Calculated properties

HSE06 predicts that the (311) surface of auricupride (Cu3Au) (slab thickness = 6.7 Å) (remark: doubtful: it includes the strain energy of another functional's geometry) has a surface energy of 1.40 J/m2.
r²SCAN predicts that the (110) surface of Ti2ZrHfN4 (P4mm, tetragonal) (slab thickness = 11.0 Å) has a surface energy of 1.42 J/m2.
r2SCAN+SOC predicts that the (100) surface of GaBaSbF (P4/nmm, tetragonal) (slab thickness = 9.6 Å) has a surface energy of 0.35 J/m2.
HSE06 predicts that the (010) surface of IrZnLa2O6 (P21/c, monoclinic) (slab thickness = 8.6 Å) has a surface energy of 1.28 J/m2.
r²SCAN predicts that the (110) surface of Co2PtNi2Al5 (P4/mmm) (8.0 Å film) has a surface energy of 1.93 J/m2.
r²SCAN predicts that the (010) surface of InCu2Pd3 (Cmmm, orthorhombic) (slab thickness = 18.5 Å) has a surface energy of 1.29 J/m2.
HSE06 gives the (100) surface of Ga4Ti2La (I4/mmm, tetragonal) (slab thickness = 3.4 Å) (remark: doubtful: it includes the strain energy of another functional's geometry) a surface energy of 1.61 J/m2.
r2SCAN+rVV10 predicts that the (010) surface of Ti2ZrGeO8 (Cmm2, orthorhombic) (slab thickness = 9.9 Å) has a surface energy of 1.25 J/m2.
optB88-vdW predicts that the (11-20) surface of Ga4AlP3As2 (R3m) (5.9 Å film) (remark: doubtful: it includes the strain energy of another functional's geometry) has a surface energy of 0.90 J/m2.
HISS+SOC gives the (010) surface of TaNb2Mo3 (Cmmm) (4.6 Å film) (remark: doubtful: it includes the strain energy of another functional's geometry) a surface energy of 2.96 J/m2.
r2SCAN+SOC gives the (110) surface of AgRh2Si (P4/mmm, tetragonal) (slab thickness = 6.1 Å) (remark: doubtful: it includes the strain energy of another functional's geometry) a surface energy of 1.66 J/m2.
EAM (force field) gives the (110) surface of AgAuMg2 (Fm-3m, cubic) (slab thickness = 11.5 Å) a surface energy of 0.66 J/m2.
r²SCAN gives the (110) surface of ScRbO2 (I-42d, tetragonal) (slab thickness = 4.2 Å) a surface energy of 1.05 J/m2.
HSE06 gives the (11-20) surface of AgPdPt2Mg4 (R-3m, rhombohedral) (slab thickness = 11.2 Å) (remark: doubtful: it includes the strain energy of another functional's geometry) a surface energy of 1.11 J/m2.
r²SCAN gives the (010) surface of AlGa4P4Sb (Cm, monoclinic) (slab thickness = 7.9 Å) a surface energy of 0.78 J/m2.
PET-OMat-S (machine-learned potential) gives the (001) surface of AlY2 (Pnma, orthorhombic) (slab thickness = 18.7 Å) a surface energy of 1.14 J/m2.